Relaxed structures from a DFT study of these cases:
- an O vacancy with added 2 H near the interface of amorphous HfO2 on amorphous SiO2
- an O vacancy near the interface of amorphous HfO2 on amorphous SiO2

They can include metastable forms and reference structures, such as a clean host or a free molecule. Learned potentials proposed many of the starting structures, and made any amorphous part.

A periodic cell (H2Hf40O149Si35), relaxed in r2SCAN:
226
Lattice="11 0 0 0 11 0 0 0 24.3671" pbc="T T T"
O 6.962 3.69 0.016
O 5.271 10.254 0.006
Si 7.943 2.388 0.132
Hf 8.036 7.354 0.151
Hf 3.302 10.816 0.168
O 1.188 3.254 0.552
O 0.734 8.785 0.55
Hf 4.337 7.677 0.849
O 6.992 1.278 0.906
O 9.268 2.825 1.009
Hf 10.602 4.623 1.143
O 1.658 0.287 1.22
O 6.26 8.027 1.225
O 9.026 8.722 1.407
Hf 10.814 10.468 1.396
O 8.734 5.828 1.464
Hf 7.259 10.094 1.477
O 3.991 0.93 1.824
O 3.402 9.294 1.875
O 8.979 0.169 1.982
Hf 2.222 2.112 2.043
O 0.682 5.888 2.262
O 3.504 6.758 2.437
O 4.195 3.422 2.481
Hf 5.668 1.988 2.648
O 0.154 1.378 2.804
O 7.391 3.045 2.949
O 5.841 10.815 2.905
O 0.231 9.176 2.991
Hf 9.25 1.909 3.076
O 9.855 4.132 3.202
Hf 7.944 4.997 3.206
Hf 1.693 7.684 3.178
O 7.578 9.186 3.327
O 1.512 3.447 3.38
Hf 9.374 8.322 3.412
Hf 3.75 10.484 3.471
Hf 4.095 5.14 3.616
O 6.047 5.567 3.602
O 2.546 1.021 3.877
Hf 0.456 5.018 4.296
O 8.424 6.698 4.31
O 8.22 0.638 4.379
O 0.006 7.143 4.398
O 2.273 6.003 4.529
O 2.792 8.786 4.462
O 5.408 1.703 4.596
Hf 6.702 10.167 4.842
Hf 1.192 2.018 5.004
O 10.075 2.336 5.12
O 4.711 10.218 5.199
O 3.998 3.921 5.262
O 9.376 9.13 5.327
O 7.703 4.458 5.414
O 6.217 8.221 5.438
O 4.555 6.335 5.536
O 0.368 0.191 5.674
Hf 6.633 6.27 5.715
O 1.395 3.922 5.772
O 10.252 5.312 5.994
Hf 9.291 0.327 6.068
Hf 4.197 8.404 6.102
Hf 9.958 7.34 6.206
Hf 4.544 2.245 6.318
Hf 9.157 3.62 6.513
Hf 2.884 5.206 6.516
O 2.527 1.649 6.574
O 7.404 10.631 6.695
O 8.177 6.861 7.037
O 8.468 1.839 7.131
O 0.535 8.155 7.157
Hf 0.927 10.176 7.249
O 3.283 7.061 7.444
O 2.864 9.732 7.364
O 5.013 0.579 7.492
O 6.027 2.895 7.578
O 9.941 10.441 7.846
O 0.108 3.043 7.852
O 3.533 3.721 7.858
O 1.317 5.634 7.853
O 5.191 8.794 7.855
O 6.008 5.794 7.952
Hf 6.894 0.97 8.19
O 8.946 4.288 8.412
Hf 1.948 2.28 8.488
O 1.066 0.48 8.778
Hf 1.781 7.499 8.758
Hf 7.925 6.059 8.908
Hf 4.16 10.369 8.909
Hf 0 4.686 9.015
Hf 5.227 4.059 9.18
O 9.921 6.561 9.221
Hf 5.016 7.396 9.281
O 3.506 1.349 9.456
O 6.266 10.452 9.55
O 8.572 1.147 9.653
O 3.31 8.506 9.656
O 0.558 8.973 9.713
O 4.023 5.734 9.758
O 7.051 7.613 9.779
Hf 10.282 10.881 9.854
O 1.453 3.599 10.037
O 6.125 2.203 10.056
O 7.01 4.62 10.119
O 1.23 6.285 10.369
Hf 8.07 2.874 10.563
O 9.223 9.283 10.765
O 9.904 4.027 10.887
Hf 10.539 7.619 10.905
O 4.149 3.68 11.015
Hf 7.185 9.35 10.971
O 10.969 1.166 11.156
O 4.1 10.622 11.161
Hf 4.438 1.733 11.324
O 5.206 8.325 11.262
H 9.669 4.753 11.514
Hf 2.757 5.174 11.461
H 2.115 0.642 11.74
O 8.999 6.496 11.807
Hf 0.589 2.942 11.97
Si 4.257 9.338 12.137
O 2.481 1.415 12.208
O 7.411 10.87 12.19
O 7.97 2.422 12.425
O 0.507 7.329 12.605
O 5.554 1.6 12.92
O 7.304 8.105 12.908
O 2.876 8.933 12.877
Si 7.108 1.186 13.071
O 3.366 6.068 13.127
Si 8.421 6.929 13.244
O 10.72 4.062 13.312
O 5.264 9.698 13.386
Si 1.594 1.381 13.88
O 1.338 10.764 13.912
O 7.749 5.739 14.108
Si 6.229 8.615 14.081
Si 0.102 7.303 14.161
O 9.515 7.686 14.167
Si 2.125 9.405 14.26
O 5.41 7.286 14.427
Si 4.225 6.156 14.488
O 7.521 0.906 14.609
O 4.809 4.658 14.719
O 2.814 1.628 14.93
Si 10.792 4.386 14.869
O 1.042 8.389 14.871
O 0.254 5.933 14.991
O 7.141 9.315 15.206
O 9.312 4.062 15.43
O 3.222 9.572 15.431
Si 8.054 5.036 15.55
Si 7.69 10.771 15.729
O 0.729 3.566 15.877
O 3.517 6.572 15.909
Si 5.286 3.943 16.099
O 6.873 4.125 16.125
O 4.921 2.386 16.192
O 9.226 10.768 16.253
Si 3.441 1.798 16.406
O 8.445 6.178 16.634
O 0.37 1.17 16.93
O 6.799 0.1 17.032
Si 3.414 9.861 16.999
O 3.463 0.432 17.228
Si 0.934 2.69 17.21
O 4.516 4.639 17.347
O 2.527 2.715 17.375
Si 4.179 6.218 17.364
Si 9.995 0.492 17.483
O 4.861 9.362 17.483
O 5.647 6.869 17.604
O 2.353 9.148 17.978
Si 6.141 10.108 18.109
O 9.129 1.692 18.174
Si 8.87 5.846 18.159
O 8.858 4.264 18.416
O 10.268 6.557 18.524
O 3.179 6.689 18.53
O 7.084 8.862 18.543
O 0.226 3.214 18.57
O 10.28 10.43 18.665
Si 6.526 7.369 18.864
Si 9.664 3.004 18.973
O 7.779 6.435 19.163
Si 2.559 8.055 19.157
O 5.829 -0.001 19.417
O 1.153 7.756 19.808
Si 10.653 7.243 19.936
O 5.706 7.256 20.231
Si 9.763 10.137 20.174
O 9.764 8.536 20.351
O 3.514 8.597 20.371
O 8.271 10.688 20.431
Si 6.834 0.389 20.615
O 9.464 2.848 20.579
O 7.01 1.985 20.719
O 10.515 6.132 21.113
Si 4.532 7.662 21.231
O 10.741 10.909 21.213
Si 8.157 2.789 21.538
O 3.715 6.36 21.725
O 7.624 4.268 21.895
O 6.148 10.884 21.984
O 5.288 8.435 22.46
Si 0.333 0.373 22.637
O 0.909 1.907 22.561
O 5.088 4.312 22.643
O 1.008 7.533 22.639
Si 10.663 6.575 22.669
O 2.494 4.159 22.769
Si 3.755 5.205 22.876
O 1.641 10.329 22.915
O 8.409 2.025 22.967
Si 6.6 4.646 23.104
O 9.405 7.43 23.143
Si 6.091 9.712 23.064
Si 1.916 2.816 23.47
O 6.774 6.163 23.547
Si 1.524 8.743 23.541
O 10.787 5.33 23.699
O 3.123 8.708 23.841
O 7.504 9.361 23.765
O 10.389 0.114 23.891
O 3.083 1.809 23.991
O 3.858 5.984 24.279

A periodic cell (Hf40O149Si35, charge -1, net moment 1 μB), relaxed in HSE06:
224
Lattice="11 0 0 0 11 0 0 0 24.3671" pbc="T T T"
O 6.942 3.679 0.05
Si 7.918 2.38 0.168
Hf 8.024 7.335 0.172
Hf 3.3 10.801 0.174
O 1.176 3.234 0.547
O 0.709 8.782 0.521
O 6.967 1.271 0.93
Hf 4.317 7.659 0.861
O 9.249 2.817 1.024
Hf 10.577 4.62 1.148
O 1.646 0.264 1.203
O 6.239 8.015 1.226
O 8.996 8.706 1.418
Hf 10.797 10.456 1.382
O 8.73 5.815 1.488
Hf 7.24 10.078 1.497
O 3.966 0.93 1.834
O 3.42 9.298 1.862
O 8.962 0.154 1.969
Hf 2.177 2.076 2.058
O 0.683 5.851 2.264
O 3.489 6.746 2.445
O 4.195 3.431 2.51
Hf 5.646 1.989 2.666
O 0.131 1.34 2.767
O 5.824 10.808 2.913
O 7.383 3.031 2.97
O 0.222 9.152 2.966
Hf 9.24 1.889 3.09
O 9.85 4.112 3.201
Hf 1.676 7.656 3.2
Hf 7.942 4.98 3.262
O 7.561 9.185 3.341
O 1.48 3.399 3.401
Hf 9.361 8.327 3.429
Hf 3.741 10.473 3.478
O 6.051 5.564 3.636
Hf 4.099 5.142 3.656
O 2.509 0.987 3.879
Hf 0.458 4.99 4.297
O 8.423 6.707 4.33
O 8.223 0.621 4.383
O 10.994 7.126 4.377
O 2.791 8.774 4.446
O 2.263 5.988 4.539
O 5.38 1.689 4.6
Hf 6.686 10.166 4.87
Hf 1.189 1.993 5.042
O 10.075 2.323 5.125
O 4.694 10.206 5.205
O 3.982 3.92 5.28
O 9.381 9.12 5.329
O 7.728 4.47 5.424
O 6.201 8.217 5.465
O 4.547 6.33 5.557
O 0.356 0.189 5.736
O 1.386 3.908 5.785
Hf 6.628 6.274 5.76
O 10.261 5.306 5.974
Hf 9.265 0.329 6.103
Hf 4.174 8.404 6.123
Hf 9.947 7.317 6.199
Hf 4.546 2.248 6.338
Hf 9.184 3.62 6.547
O 2.532 1.66 6.583
Hf 2.863 5.186 6.561
O 7.378 10.665 6.699
O 8.187 6.859 7.058
O 0.531 8.108 7.141
O 8.465 1.852 7.152
Hf 0.88 10.138 7.308
O 2.831 9.732 7.378
O 4.994 0.605 7.529
O 6.036 2.918 7.549
O 3.269 7.05 7.453
O 0.095 3.051 7.889
O 3.555 3.712 7.875
O 1.335 5.585 7.93
O 5.162 8.812 7.858
O 9.896 10.413 7.85
O 6.02 5.818 7.97
Hf 6.87 1.036 8.262
O 8.933 4.324 8.406
Hf 1.943 2.281 8.49
O 1.016 0.5 8.781
Hf 1.76 7.469 8.765
Hf 4.127 10.382 8.937
Hf 7.932 6.084 8.954
Hf 10.946 4.64 9.135
Hf 5.273 4.019 9.215
O 9.931 6.544 9.249
Hf 5.02 7.415 9.275
O 3.468 1.337 9.48
O 6.207 10.475 9.584
O 8.557 1.157 9.672
O 3.297 8.488 9.656
O 0.536 8.959 9.656
O 4.047 5.749 9.802
O 7.036 7.662 9.756
Hf 10.238 10.904 9.864
O 6.15 2.241 10.002
O 1.545 3.594 10.054
O 7.033 4.651 10.148
O 1.224 6.293 10.419
Hf 8.161 2.936 10.62
O 10.007 3.784 10.814
O 9.207 9.308 10.752
Hf 10.513 7.642 10.917
O 4.16 3.675 10.991
Hf 7.168 9.378 10.98
O 10.883 1.119 11.207
O 3.985 10.609 11.201
O 5.205 8.354 11.253
Hf 4.26 1.71 11.411
Hf 2.788 5.196 11.372
O 8.933 6.646 11.783
Hf 0.6 2.858 11.907
Si 4.223 9.319 12.14
O 7.411 10.885 12.2
O 2.518 1.862 12.378
O 7.961 2.44 12.467
O 0.443 7.427 12.638
O 5.53 1.595 12.895
O 7.252 8.177 12.929
O 2.924 8.753 12.916
Si 7.081 1.204 13.059
O 3.405 5.972 13.094
Si 8.376 7.005 13.23
O 0.446 4.223 13.335
O 5.22 9.731 13.385
Si 1.614 1.389 13.785
O 1.576 10.762 13.761
O 7.683 5.8 14.054
Si 6.176 8.658 14.097
Si 0.04 7.415 14.189
O 9.445 7.748 14.193
Si 2.177 9.376 14.237
Si 4.258 6.114 14.447
O 5.368 7.315 14.419
O 7.473 0.92 14.609
O 4.902 4.644 14.684
Si 10.952 4.49 14.823
O 9.39 4.063 14.945
O 0.98 8.514 14.879
O 2.676 1.745 14.989
O 0.207 6.069 15.051
O 7.081 9.351 15.236
Si 8.123 4.941 15.365
O 3.244 9.509 15.445
Si 7.667 10.804 15.731
O 3.511 6.459 15.866
Si 5.381 3.885 16.034
O 6.986 3.967 15.958
O 0.635 3.758 16.075
O 4.886 2.365 16.174
O 9.209 10.817 16.25
Si 3.381 1.832 16.412
O 8.555 5.981 16.533
O 0.342 1.25 16.935
Si 3.393 9.866 16.998
O 6.812 0.138 17.058
O 3.35 0.44 17.2
Si 0.927 2.748 17.279
O 4.701 4.63 17.31
Si 4.215 6.171 17.308
O 2.525 2.766 17.422
Si 9.995 0.522 17.48
O 5.615 6.952 17.537
O 4.849 9.442 17.507
O 2.363 9.09 17.964
Si 8.889 5.777 18.091
Si 6.145 10.144 18.119
O 9.136 1.679 18.243
O 8.883 4.218 18.446
O 10.253 6.522 18.504
O 3.195 6.607 18.474
O 7.069 8.88 18.539
O 10.307 10.433 18.634
O 0.253 3.174 18.693
Si 6.515 7.379 18.803
Si 9.683 2.979 19.048
O 7.754 6.412 19.007
Si 2.577 7.97 19.111
O 5.85 0.02 19.436
O 1.179 7.65 19.767
Si 10.66 7.205 19.909
Si 9.796 10.131 20.142
O 5.739 7.211 20.194
O 3.531 8.517 20.32
O 9.813 8.53 20.305
O 8.303 10.675 20.411
Si 6.872 0.378 20.623
O 9.466 2.85 20.649
O 7.03 1.972 20.742
O 10.493 6.126 21.108
Si 4.561 7.615 21.193
O 10.766 10.898 21.19
Si 8.147 2.783 21.584
O 3.754 6.315 21.705
O 7.604 4.256 21.932
O 6.197 10.857 21.984
O 5.291 8.426 22.41
Si 0.347 0.357 22.621
O 0.919 1.889 22.551
O 0.982 7.534 22.622
O 5.078 4.278 22.675
Si 10.642 6.571 22.665
O 2.491 4.139 22.77
Si 3.751 5.183 22.878
O 1.649 10.312 22.898
O 8.381 2.016 23.006
Si 6.58 4.629 23.14
O 9.373 7.406 23.138
Si 6.093 9.683 23.053
Si 1.913 2.797 23.475
Si 1.515 8.734 23.529
O 6.748 6.144 23.576
O 10.775 5.335 23.702
O 3.108 8.688 23.845
O 7.488 9.326 23.776
O 10.396 0.099 23.865
O 3.077 1.789 23.985
O 3.833 5.98 24.267
O 5.261 10.241 24.341

A periodic cell (Hf40O149Si35, charge -2), relaxed in HSE06:
224
Lattice="11 0 0 0 11 0 0 0 24.3671" pbc="T T T"
O 6.94 3.704 0.014
O 5.264 10.225 -0.001
Si 7.903 2.395 0.139
Hf 3.301 10.821 0.147
Hf 8.038 7.337 0.172
O 1.189 3.201 0.524
O 0.636 8.766 0.451
Hf 4.321 7.687 0.845
O 6.936 1.298 0.896
O 9.235 2.826 0.992
O 1.614 0.207 1.116
Hf 10.577 4.618 1.135
O 6.251 8.012 1.219
Hf 10.738 10.427 1.327
O 9.002 8.725 1.407
O 8.753 5.82 1.475
Hf 7.217 10.079 1.494
O 3.906 0.968 1.83
O 8.918 0.167 1.938
O 3.413 9.303 1.864
Hf 2.041 1.986 2.064
O 0.713 5.822 2.241
O 3.522 6.766 2.428
O 4.314 3.518 2.511
O 0.092 1.289 2.634
Hf 5.641 2.018 2.646
O 0.241 9.15 2.924
O 5.806 10.808 2.882
O 7.397 3.034 2.964
Hf 9.231 1.889 3.075
O 9.871 4.101 3.179
Hf 1.712 7.664 3.195
Hf 7.972 4.984 3.28
O 7.576 9.203 3.34
O 1.449 3.331 3.408
Hf 9.383 8.343 3.43
Hf 3.741 10.478 3.479
O 6.11 5.628 3.641
Hf 4.165 5.182 3.661
O 2.442 0.933 3.879
Hf 0.501 4.98 4.276
O 8.477 6.721 4.322
O 8.246 0.625 4.376
O 0.035 7.128 4.35
O 2.809 8.777 4.443
O 2.3 5.984 4.507
O 5.38 1.678 4.577
Hf 6.692 10.192 4.865
Hf 1.231 1.995 5.115
O 10.119 2.302 5.086
O 4.702 10.219 5.201
O 4.042 3.935 5.269
O 9.438 9.126 5.318
O 7.769 4.482 5.404
O 6.232 8.24 5.461
O 4.585 6.349 5.555
O 0.395 0.186 5.773
O 1.447 3.929 5.768
Hf 6.669 6.297 5.776
O 10.298 5.296 5.934
Hf 9.301 0.304 6.106
Hf 4.206 8.418 6.133
Hf 9.999 7.306 6.181
Hf 4.597 2.265 6.344
Hf 9.23 3.603 6.529
O 2.595 1.665 6.585
Hf 2.913 5.191 6.563
O 7.407 10.661 6.683
O 8.24 6.893 7.045
O 8.505 1.842 7.137
O 0.565 8.095 7.136
Hf 0.901 10.116 7.348
O 3.275 7.072 7.416
O 2.869 9.754 7.384
O 5.048 0.613 7.532
O 6.09 2.928 7.539
O 0.121 3.037 7.811
O 3.604 3.7 7.851
O 1.367 5.587 7.898
O 6.085 5.828 7.922
O 5.198 8.8 7.861
O 9.916 10.422 7.865
Hf 6.92 1.048 8.275
O 8.967 4.346 8.347
Hf 1.974 2.27 8.509
O 1.047 0.499 8.788
Hf 1.803 7.454 8.773
Hf 7.973 6.083 8.934
Hf 4.186 10.381 8.936
Hf 10.985 4.623 9.097
Hf 5.297 4.026 9.215
O 9.967 6.538 9.242
Hf 5.048 7.4 9.296
O 3.507 1.335 9.479
O 0.577 8.95 9.637
O 6.283 10.456 9.569
O 8.604 1.176 9.686
O 4.081 5.727 9.702
O 3.342 8.488 9.654
O 7.073 7.646 9.767
Hf 10.286 10.941 9.902
O 6.198 2.242 9.985
O 1.565 3.593 9.981
O 7.069 4.658 10.13
O 1.266 6.3 10.401
Hf 8.184 2.939 10.646
O 10.017 3.784 10.738
O 9.257 9.311 10.777
Hf 10.551 7.625 10.908
O 4.201 3.691 11.005
Hf 7.218 9.361 10.979
O 10.994 1.151 11.182
O 4.08 10.604 11.176
O 5.237 8.334 11.273
Hf 4.243 1.721 11.428
Hf 2.772 5.172 11.441
O 8.969 6.632 11.787
Hf 0.607 2.977 11.971
Si 4.26 9.326 12.14
O 7.422 10.864 12.215
O 2.552 1.724 12.411
O 7.965 2.426 12.487
O 0.485 7.389 12.626
O 5.533 1.583 12.893
O 2.918 8.848 12.902
O 7.294 8.132 12.954
Si 7.078 1.19 13.06
O 3.36 6.036 13.142
Si 8.427 6.961 13.245
O 10.763 4.079 13.346
O 5.248 9.698 13.404
Si 1.621 1.385 13.8
O 1.417 10.752 13.832
O 7.761 5.745 14.09
Si 6.205 8.617 14.101
Si 0.097 7.331 14.177
O 9.506 7.688 14.211
Si 2.143 9.4 14.237
O 5.398 7.278 14.445
Si 4.218 6.142 14.484
O 7.444 0.905 14.619
O 4.803 4.648 14.73
Si 10.814 4.411 14.883
O 1.042 8.417 14.883
O 2.709 1.616 15.028
O 0.259 5.966 15.014
O 7.095 9.318 15.247
O 9.329 4.088 15.447
O 3.216 9.574 15.442
Si 8.047 5.024 15.52
Si 7.645 10.783 15.729
O 3.509 6.544 15.912
O 0.732 3.64 15.954
Si 5.282 3.919 16.092
O 6.872 4.086 16.079
O 4.873 2.378 16.22
O 9.186 10.804 16.24
Si 3.389 1.791 16.449
O 8.38 6.159 16.638
O 0.327 1.205 16.952
Si 3.395 9.863 17.001
O 6.783 0.106 17.056
Si 0.914 2.711 17.24
O 3.445 0.425 17.28
O 4.546 4.631 17.355
Si 4.171 6.198 17.357
Si 9.956 0.515 17.47
O 2.501 2.701 17.457
O 4.839 9.363 17.495
O 5.619 6.88 17.612
O 2.341 9.125 17.973
Si 6.116 10.109 18.113
O 9.094 1.697 18.194
Si 8.824 5.836 18.151
O 8.821 4.261 18.433
O 10.218 6.552 18.515
O 3.165 6.66 18.522
O 0.193 3.216 18.606
O 7.056 8.863 18.553
O 10.23 10.426 18.631
Si 6.498 7.373 18.863
Si 9.632 3.005 18.988
Si 2.539 8.024 19.138
O 7.744 6.433 19.162
O 5.806 10.989 19.428
O 1.129 7.716 19.769
Si 10.625 7.232 19.921
Si 9.743 10.14 20.145
O 5.688 7.261 20.234
O 9.763 8.542 20.334
O 3.478 8.566 20.363
O 8.251 10.678 20.426
Si 6.815 0.372 20.619
O 9.419 2.849 20.59
O 6.977 1.966 20.727
O 10.482 6.131 21.102
Si 4.503 7.646 21.224
O 10.727 10.93 21.156
Si 8.113 2.784 21.546
O 3.699 6.334 21.702
O 7.578 4.262 21.886
O 6.137 10.85 21.981
O 0.896 1.9 22.521
O 5.247 8.424 22.455
Si 0.323 0.367 22.588
O 1.001 7.518 22.592
O 5.068 4.316 22.651
Si 10.655 6.567 22.66
O 2.486 4.142 22.764
O 1.613 10.308 22.84
Si 3.731 5.201 22.874
O 8.357 2.029 22.971
Si 6.577 4.653 23.107
O 9.393 7.407 23.144
Si 6.081 9.68 23.062
Si 1.918 2.781 23.443
O 6.767 6.166 23.541
Si 1.491 8.745 23.494
O 10.788 5.322 23.682
O 10.359 0.113 23.822
O 3.078 8.719 23.845
O 7.487 9.328 23.755
O 3.092 1.748 23.864
O 3.826 6.006 24.254
